Computed values

Formula & Symmetry & System & Method & Remark & Result \\
\hline
titanium nitride & No. 225 & free-standing (100) slab, 0.64 nm thick,, thickness: 3 atomic layers, top-side adsorbate: ordered F at 5.6 atoms/nm², temperature: 300 K, transport direction: [011] & RPBE on rescaled r2SCAN geometries & not checked against measurements & ballistic conductance per width (Fermi level shifted by -0.2 eV) 7.40 G₀/nm; ballistic conductance per width (Fermi level shifted by -0.1 eV) 7.26 G₀/nm; ballistic conductance per width (Fermi level shifted by +0.1 eV) 7.61 G₀/nm; ballistic conductance per width (Fermi level shifted by +0.2 eV) 8.96 G₀/nm \\
molybdenum phosphide & No. 187 & free-standing (0001) slab, 4.93 nm thick,, 31 atomic layers, Mo-terminated on both sides, T = 300 K, transport along [1$\bar{1}$00] & RPBE on rescaled r2SCAN geometries & not checked against measurements & ballistic conductance per width 37.6 G₀/nm; ballistic conductance per cross-sectional area 0.587 ×10¹⁵ S/m²; ratio to the bulk's ballistic conductance per area 0.983; ratio to the bulk's conductivity (at the same constant relaxation time) 0.785 \\
tungsten carbide & No. 187 & free-standing (0001) slab, 2.41 nm thick,, 17 atomic layers, W-terminated on both sides, T = 300 K, transport along [1$\bar{1}$00] & r²SCAN & not checked against measurements & ballistic conductance per width (Fermi level shifted by -0.2 eV) 12.4 G₀/nm; ballistic conductance per width (Fermi level shifted by -0.1 eV) 10.9 G₀/nm; ballistic conductance per width (Fermi level shifted by +0.1 eV) 8.46 G₀/nm; ballistic conductance per width (Fermi level shifted by +0.2 eV) 7.67 G₀/nm \\
zirconium nitride & No. 225 & free-standing (100) slab, 1.15 nm thick,, d = 5 ML, current parallel to [011], T = 300 K & r²SCAN & not checked against measurements & ballistic conductance per width 14.9 G₀/nm; ballistic conductance per cross-sectional area 1.01 ×10¹⁵ S/m²; ratio to the bulk's ballistic conductance per area 0.892; ratio to the bulk's conductivity (at the same constant relaxation time) 0.790 \\